YRhAuAg (Pmmm, no. 47) | PBEsol+DMFT | largest screened d-shell local moment in the paramagnetic phase: 0.010 μB | largest instantaneous d-shell moment m_inst: 1.139 μB